Calculated properties

Q: What does DD-r²SCANH with spin-orbit coupling give for Ba2PbO3 (barium lead oxide) in No. 8?
A: The calculated band gap is 4.01 eV.

Q: What does hybrid DFT (HSE06) give for YBiXe2F6 in No. 225?
A: The calculated band gap is 6.02 eV.

Task: estimate the hybrid DFT (HSE06) result for Zr2TiSnO8 in P2.
Answer: calculated band gap 4.67 eV

Task: estimate the hybrid DFT (HSE06) result for Ba2PdPtH6 (barium palladium platinum hydride) in No. 139.
Answer: calculated band gap 0.48 eV